Calculated properties

[transition-state theory on r²SCAN+rVV10] non-crystalline SiBCN with 8 atom % H (represented by Si28B24N54C8H10), reaction Si-C + CH3OH → Si-OCH3 + H-C of one molecule with one Si-C bond, one 1.82 Å Si-C bond singled out for a low TS, attacked Si center bearing 3 N and 1 C, outgoing C attached to 1 B and 2 Si with its other bonds 106° and 133° from the one that breaks (remark: not checked against measurements; the glass is a bond-switching model; other bonds change too; this glass's gap and easiest reactions may be those of defects; the attacked bond doesn't fully break; no tunnelling or back reaction): lg k at 400 °C (rate constant k in s⁻¹, reactant molecule already beside the bond) = 7.6, lg k at 900 °C (rate constant k in s⁻¹, reactant molecule already beside the bond) = 9.5
[HSE06 on r²SCAN+rVV10 geometries] Mg and Ge co-doped wurtzite GaN (4.17% and 4.17% of cation sites, respectively), σ = 0, Ga44Mg2Ge2N48 SQS (one configuration), lowest path found for P reversal of 48 f.u., no constraint on the path (remark: not checked against measurements): barrier height for polarization switching = 106.9 meV per formula unit
[optB88-vdW//rev-vdW-DF2] SiH2I2 adsorbed on Si-terminated C54-TiSi2(111) precovered with 8.8 Br per nm², 1.36 nm² cell (remark: the same calculation in rev-vdW-DF2 missed its lab check on clean surfaces; the surface itself rearranges; the layer rearranges into a lower form than its reference; a pose with a barely broken bond is lower; an adsorbed state may be short-lived; it may split as it lands; the layer has a lower arrangement that the search missed; the search may have missed a lower arrangement of the layer; may include a further rebuilding of the surface; the layer is metastable; it binds differently on the clean surface): ΔE_ads relative to the clean surface (positive = weaker adsorption) = 0.02 eV
[r²SCAN+rVV10] otherwise clean GaAs(001)-β2(2×4), reaction Ga(C2H5)2* → GaC2H5* + H* + C2H4(g) (β-hydride elimination; the group's β H atom goes to a surface As atom that is two bonds from its site) at a threefold atom at the trench's edge and the dimer atom that it bears (Ga-H and As-Ga(C2H5)2), 2.55 nm² cell (remark: not checked against measurements): barrier height with respect to the start of the path = 2.28 eV, Ea,rev (from adsorbed products) = 0.45 eV, effective energy barrier including the desorption step (largest climb from any state to any later state) = 2.31 eV
[r²SCAN+rVV10 + transition-state theory with a kT/h prefactor] vacant O site near the boundary between non-crystalline La2O3 and non-crystalline SiO2, 1.2 Å into the amorphous SiO2 from interface 1, total charge 0, reaction: Si-Si + a free H atom → Si• + H-Si, or a bridge of H (remark: one path at one site in one model; may include a change elsewhere in the stack; not checked against measurements): log10 of the reverse-reaction rate per second with zero-point vibrational energy correction, 125 °C = -0.4, log10 of the reverse-reaction rate per second with zero-point vibrational energy correction, 400 °C = 5.3
[a mean-field microkinetic model on r²SCAN+rVV10//rev-vdW-DF2 (worse than guessing on published processes)] Rh thermal ALD process [RhCl(CO)2]2/H2O on Rh(100), doses: 10 Pa for 2 s then 100 Pa for 10 s, with 5 s purges (remark: this model missed its lab check; the model has no sink for the precursor's carbon, so any that stays limits growth; saturation is unsure, as dense layers rebuild the surface): lowest deposition temperature within the ALD window, scanned from 50 to 400 °C = 150 °C
[ωB97M-V/C-PCM//B3LYP-D4] the aqueous cleavage of the Nb-N bond of NbO(OH)2-NHNbO(OH)2 (a cluster model of the oxidised surface of a nitride of Nb) by water, 3 further explicit waters, in pure water, hydrolysis (remark: this method missed its lab check; includes the metal's uptake of water; the metal may hold too few waters; forms with a further bridge, which can be much lower, were left out): Gibbs energy change ΔG for forming the prereaction complex from the separated reactants at 25 °C = -107.9 kJ/mol, ΔG‡ (Nb–N cleavage, 25 °C, vs. separated reactants) = -76.8 kJ/mol, ΔG of the product complex vs. separated reactants (25 °C) = -152.6 kJ/mol
[r²SCAN-D4//ωB97X-D3(BJ)] gas-phase formation of SiCl(OH)3 and HCl from SiCl2(OH)2 and H2O by protonolysis (remark: the same calculation in ωB97M-V missed its lab check on activation energies; part of the path wasn't followed, so the barrier may be higher): Δ‡H at 298 K (singlet PES, referenced to separated reactants) = 42.7 kJ/mol
[RPBE] H diffusion along the Σ13 (31-40)[0001] symmetric tilt grain boundary in hcp Ru (remark: the same calculation in r2SCAN missed its lab check): activation enthalpy of diffusion in the [0001] direction, including any defect formation enthalpy = 0.20 eV, activation enthalpy of diffusion in the [5-720] direction, including any defect formation enthalpy = 0.72 eV, change in diffusion activation energy from bulk to boundary (direction of lowest activation energy) = -0.30 eV, Ea,gb(min) − Ea,bulk + ΔE_seg = -0.49 eV
[rev-vdW-DF2] atomic H adsorbed on Si-terminated MnP-type RhSi(011) (axes b < a < c) precovered with 6.3 Cl per nm², 1.58 nm² cell: closest H(ads)–Rh(surf) contact = 1.59 Å
[LAK on r²SCAN geometries] amorphous GaZnO_x (Ga/Zn = 1/5), O atom (neighbours Ga at 1.85 Å (which has 4 O), Zn at 1.93 Å (4 O), Zn at 1.96 Å (4 O); 3.1 Å from the defect) at an O vacancy (charge 0; the missing O was bonded to 4 Zn; nearest metals Zn at 1.6 Å, Zn at 1.7 Å, Zn at 1.9 Å, Zn at 2.4 Å and Zn at 3.1 Å) (remark: such values missed their lab check; a learned potential made the glass): ¹⁷O QCC (C_Q) = 4.57 MHz, quadrupole asymmetry parameter η = 0.11
[PBE0-D3(BJ)/SMD//B3LYP-D4] silicon nitride wet-etch step in which aqueous HF with HCl breaks the Si-N bond of the model cluster Si(NH2)F2-N(SiH3)2, with 3 extra water molecules treated explicitly, 1 mol L⁻¹ preassembled etchant, via an associative pathway (remark: this method missed its lab check): Gibbs energy change ΔG for forming the prereaction complex from the separated reactants at 25 °C = 14.4 kJ/mol, free energy of intermediate 1 (adduct) at 25 °C with respect to the separated reactants = -33.6 kJ/mol, Gibbs free energy ΔG at 25 °C of the second transition state, in which the Si–O bond forms and hydrogen is transferred, referenced to infinitely separated reactants = -22.2 kJ/mol, Gibbs free energy change from the separated reactants to the second intermediate, an adduct, at 25 °C = -26.6 kJ/mol, ΔG(INT3, adduct) vs. separated reactants at 25 °C = -75.4 kJ/mol, free energy of the H-transfer transition state TS4 relative to the isolated reactants at 25 °C = -61.3 kJ/mol
[optB88-vdW//rev-vdW-DF2] AlHF2 adsorbate on NiAl(100), Al-terminated (remark: the same calculation in rev-vdW-DF2 missed its lab check on binding energies): Gibbs adsorption energy within the harmonic approximation at 200 °C and 10 Pa = -1.26 eV, Gibbs adsorption energy within the harmonic approximation at 300 °C and 10 Pa = -1.00 eV, Gibbs adsorption energy within the harmonic approximation at 400 °C and 10 Pa = -0.74 eV
[r2SCAN] amorphous In-Ga-Zn oxide (In:Ga:Zn = 1:1:2), O atom (bonded to 2 In, 1 Ga and 1 Zn; to 1 In, 1 Ga and 1 Zn without the defect; 3.30 Å from the defect) at an O vacancy (charge +2; the missing O was bonded to 1 In and 2 Ga; nearest metals Ga at 1.8 Å, In at 2.4 Å, Ga at 2.7 Å, Ga at 3.2 Å and In at 3.6 Å) (remark: such values missed their lab check; a learned potential made the glass): ¹⁷O QCC (C_Q) = -3.39 MHz, quadrupole asymmetry parameter η = 0.34
[HSE06 ΔSCF on r²SCAN+rVV10 geometries] hydroxylated wurtzite ZnO(0001) (5.6 bridging OH/nm²), O atom (in C2H7OSn; bonded to H and Sn, and to Zn of the surface; donating an H bond to O) of the adsorbed product of the step O-SnMe3* + H2O → O-SnMe2(OH)* + CH4 (earlier: SnMe4 binds at O-H and loses Me as CH4), at a coverage of 0.92/nm² (remark: its lab check passed, but had no case like this; the slab has an unscreened polarization field; the slab's own field lowers the top's lines by roughly 0.2 eV against the substrate's; the product may have lower forms): binding energy Eb of the oxygen 1s level with respect to the vacuum level of the surface without adsorbates (calibrated to one measured line) = 534.44 eV, XPS chemical shift of O 1s from the substrate component = 1.32 eV
[harmonic transition-state theory on rev-vdW-DF2] CH3OH* → CH2OH* + H* on Mo(110) already carrying 1.8 × 10¹⁴ CH2CHCHCH2/cm², in-plane cell area 1.12 nm² (remark: this method missed its lab check on clean surfaces' barriers; the layer has a lower arrangement that the search missed): log10 of the forward rate constant in s⁻¹ at 200 °C = 5.8, log10 of the forward rate constant in s⁻¹ at 300 °C = 6.9, log10 of the forward rate constant in s⁻¹ at 400 °C = 7.7, log10 of the reverse rate coefficient in s⁻¹ per surface site at 300 °C, for unit coverages of the reacting species = -0.1
[rev-vdW-DF2] the reaction Si3H8* → SiH3SiH2SiH2* + H* on Si-terminated tetragonal MoSi2(112) precovered with 8.1 Cl per nm², 1.24 nm² cell (remark: this method missed its lab check on clean surfaces' barriers; the surface itself rearranges; the layer has a lower arrangement that the search missed; the layer rearranges into a higher form than its reference, and a lower one may exist; may include a further rebuilding of the surface): Ea from the adsorbed reactant = 1.60 eV
[r²SCAN on HSE06 geometries] zinc-blende GaP [F-43m], Cu on Ga's site, charge 0, spin 1, about C3v symmetry, nucleus: P with 4 Ga at 2.36 to 2.38 Å, 5.92 Å from the atom with the most spin, mean of 6 alike (remark: sensitive to the k-mesh): integrated spin magnetization in the atom's Voronoi volume = 0.039 electrons
[B3LYP-D4/C-PCM] first transition state in the aqueous cleavage of the Ti-N bond of TiF3-NHTi(OH)3 (a cluster model of the oxidised surface of a nitride of Ti) by F⁻, 3 further explicit waters, etchant at 1 mol/L, a path on which the metal first binds the new group; at this point: Ti-F forms: d(Ti–N) for the bond to the leaving group = 2.182 Å, imaginary frequency magnitude = 101 cm-1, titanium–fluorine separation along the forming bond = 2.907 Å, angle between the incoming and leaving groups at the reaction center = 93 deg
[ωB97X-D3(BJ)] intermediate of the gas-phase ligand exchange Ti(N(CH3)2)4 + SiH2Cl2 → TiH(N(CH3)2)3 + SiHCl2N(CH3)2, spin singlet, original and newly formed bonds coexisting: separation of the silicon and nitrogen atoms between which the reaction forms a bond = 1.82 Å, Mayer bond order of the Si–N bond formed in the reaction = 0.82
[HSE06 on r²SCAN+rVV10 geometries] 180° domain wall of (010) orientation in Hf0.5Zr0.5O2 in its polar orthorhombic Pca2_1 structure, with the tetragonal pattern kept and the polar layers shifted by half a cell, cations ordered in planes that alternate along a (remark: not checked against measurements): wall energy = 301.6 mJ/m², barrier for the whole wall to move one step, with oxygen staying in its cation tetrahedron = 81.2 mJ/m²
[r²SCAN on HSE06 geometries] monoclinic ZrO2 [P21/c], Cl on O's site next to Sc on Zr's site, charge +1, spin 1/2, on the O site with 3 Zr at a mean 2.09 Å, about C1 symmetry, nucleus: Cl with 3 O at 2.40 to 2.73 Å, 1 Sc at 2.41 Å and 3 Zr at 2.54 to 3.09 Å, part of the defect, 2.4 Å from the atom with the most spin (remark: this charge is never the stable one; the sign means little, as η is near 1): CQ(³⁵Cl) = -16.0 MHz
[LC-ωPBE-D3(BJ)/SMD//B3LYP-D4] Si–O bond-breaking reaction in the etching of SiO2 by aqueous HF2⁻ with NH4⁺, modeled by the Si(OSiH3)3-OSiH3 cluster, with 3 extra water molecules treated explicitly, 1 mol L⁻¹ preassembled etchant, via an associative pathway (remark: this method missed its lab check): Gibbs energy of activation at 25 °C taken as the largest increase from the reactants or any preceding minimum = 58.0 kJ/mol, decadic logarithm of the Eyring–Polanyi rate per bond in s⁻¹ at 25 °C with the pre-formed etchant complex at 1 mol dm⁻³ = 2.6
[LAK on r²SCAN geometries] SiGe (space group F-43m) doped with Be to 1.5×10²¹ cm⁻³ (6.25% substitution of Si), periodically doped ordered alloy, neutral impurities, r2SCAN cell parameters from before doping, excluding SOC (remark: the same calculation in HSE06 missed its lab check): plasma effective mass of holes (undoped host, rigid bands, same carrier density) = 0.405 mₑ, unscreened plasmon energy of the undoped host at matched hole density in the rigid-band approximation (RBA) = 3.16 eV